First-principles data

Compound & System & Functional & Remark & log10 of the surface reaction rate constant relative to the adsorbed state, k in s⁻¹, T = 250 °C \\
\hline
a-Al2O3 with a surface OH coverage of 7.2 per nm² & reaction O-[C3H9Si]* + MoCp2H2 → O-MoH(C5H5)2* + [C3H9Si]H (MoCp2H2 = bis(cyclopentadienyl)dihydridomolybdenum) at a full inhibitor layer of (dimethylamino)trimethylsilane (bound by SiMe3(NMe2) + H* → SiC3H9* + C2H7N; 2.7 per nm²), less one molecule per cell,, 1.11 nm² cell, gas at 10 Pa & transition-state theory on rev-vdW-DF2//r2SCAN+rVV10 & not checked against measurements; from a constrained structure, not a true saddle; one patch of a glass that a learned potential made; the slab has a lower form; with estimated vibrations & -18.9 \\
bare Ru(0001) & reaction HfCl4 → HfCl3* + Cl* at a full inhibitor layer of hexanethiol (bound by HexSH → C6H13S* + ½ H2; 5.7 per nm²), less one molecule per cell,, 1.57 nm² cell, gas at 10 Pa & transition-state theory on rev-vdW-DF2//r2SCAN+rVV10 & not checked against measurements; from a constrained structure, not a true saddle; the inhibitors move aside, over an unknown barrier; the top may be a constrained point on the way into the layer; with estimated vibrations & 0.0 \\